With r2SCAN, we obtain for the (010) surface of Ti3B4 (space group Immm) (4.8 Å film) a surface energy per unit area of 3.80 J/m².

Calculations on the (110) surface of Ti3MoRh2 (space group P4/mmm) (6.6 Å film) with vdW-DF3-opt1 yield an electronic density of states near the Fermi level (within about 0.2 eV) of 1.026 states/eV per atom.

With MS0, we obtain for intermetallic TiCr₂ (space group Fd3̄m) an electronic density of states near the Fermi level (within about 0.4 eV) of 0.626 states/eV per atom.

Calculations on Se replacing O (Se_{O}) (site 4 of 6) in zirconium tungsten oxide ZrW₂O₈ (space group Pmn2₁) (1 out of 32) with r2SCAN yield a substitution energy of 2.92 eV.

Calculations on the (101) surface of intermetallic Zr₅Mo (space group P4/mmm) (12.7 Å thin film) with SOGGA (remark: doubtful: it includes the strain energy of another functional's geometry) yield a surface energy per unit area of 2.16 J/m².

With r2SCAN+SOC, we obtain for the (110) surface of intermetallic Ti₂MoAl (space group P4/mmm) (11.4 Å thin film) a calculated bandgap energy of 0.00 eV.

Calculations on the (101) surface of intermetallic Zr₂TiGa₂ (space group P4/mbm) (8.3 Å thin film) with HSE06 yield a total magnetic moment per atom of 0.37 μB/atom.

With HSE06, we obtain for the (110) surface of Mg4ZrAg5 (space group P4/mmm) (4.5 Å film) a vacuum work function of 3.63 eV.

Calculations on O substituting for C (site 3 of 3) in Ti3V3C5N (space group P4/mmm) (1 in 20) with PBEsol+DMFT yield a long-time d-shell moment in the paramagnet (maximum over sites) of 0.665 Bohr magnetons and a largest instantaneous d-shell moment m_inst of 1.839 Bohr magnetons.

Calculations on the (112̄0) surface of Li₂Nb₂Se₃S (space group P3m1) (8.6 Å thin film) with PBEsol yield a CBM depth below vacuum of 4.16 eV.

Calculations on the (010) surface of francium thallium iodide Fr₂Tl₃I₅ (space group C2/m) (5.1 Å thin film) with HSE06 yield an average nearest-neighbor distance of 3.379 Å, a slab thickness between the outermost nuclei of 2.896 Å and a minimum nearest-neighbour distance of 3.279 Å.

With MACE-MPA-0 (machine-learned potential), we obtain for Co6NiCu3 (space group P3m1) an elastic stiffness c44 of 55.36 GPa and a ν_H of 0.314.

Calculations on the (010) surface of Sc₂CoSiGe (space group C2/m) (5.9 Å thin film) with HSE06 (remark: doubtful: it includes the strain energy of another functional's geometry) yield a surface energy per unit area of 2.09 J/m².

With SevenNet-l3i5 (machine-learned potential), we obtain for Mg₃HfTiMnN₆ (space group C2) a volume of 10.2 A^3/atom.

With PBEsol, we obtain for the (101̄0) surface of intermetallic SrAu₂AgAl₂ (space group P3̄m1) (11.5 Å thin film) an electronic density of states near the Fermi level (within about 0.2 eV) of 0.541 states/eV per atom.

Calculations on a neutral Cd monovacancy (V_{Cd}) (site 2 of 2) in cadmium tin sulfide Cd₄SnS₅ (space group I4/mmm) (50-atom supercell) with r2SCAN yield an average outward movement of the atoms coordinating the defect site of 0.170 Å and a largest displacement of a host atom of 0.199 Å.